a regular Si-Si bond with added H and OH near the interface of Si4O5N2 on Si(001), 0.1 Å into the amorphous Si4O5N2 from interface 2
functional: r²SCAN
remark: one site in one model; a lower state of another sort isn't counted; a lower structure may be missing; its depth differs with its charge; not checked against measurements
passivation reaction energy (negative if exothermic) exchanging atoms with H2 molecules and O2 molecules (Fermi level at mid-gap of Si): -2.90 eV
passivation reaction energy (negative if exothermic) from H2O (Fermi level at mid-gap of Si): -0.42 eV